Crystal & Symmetry & Method & Change in DFT band gap on going to the half-Heusler structure [eV] & Volume change on transformation to the half-Heusler structure [%] \\
\hline
KSrAs & P4/nmm & the relaxation of a second structure type (r2SCAN) & 0.13 & -5.2 \\
NaHgAs & P4/nmm & the relaxation of a second structure type (r2SCAN) & 0.00 & -1.2 \\